Zr2TiSn in P4/mmm, tetragonal; WC (remark: doubtful: it includes the strain energy of another functional's geometry); energy of mixing from Ti3Sn and Zr3Sn in the Pm-3m structure 16.51 meV/atom